We ran LDA on rutile vanadium(IV) oxide [P4_2/mnm, No. 136] (remark: doubtful: it includes the strain energy of another functional's geometry) and found that its formation energy per atom is -2.82 eV per atom. Measurements on it find a formation enthalpy of -713 kJ/mol (tetragonal).
When Mg3ZnS4 [P-43m] is calculated with LDA, the formation energy per atom is -1.29 eV per atom.